Calculated properties

[LAK on r2SCAN geometries] amorphous 1:3:6 indium-gallium-zinc oxide, Ga atom (bonded to 4 O; 3.40 Å from the defect) at interstitial H (charge -1; as H on metal; nearest metals Zn at 1.6 Å, Zn at 1.7 Å, Zn at 2.9 Å, Zn at 3.1 Å and Zn at 3.2 Å) (remark: such values missed their lab check; a learned potential made the glass; usually not the lowest form at this charge; includes a lasting rearrangement of the glass): quadrupole coupling C_Q of ⁷¹Ga = 15.9 MHz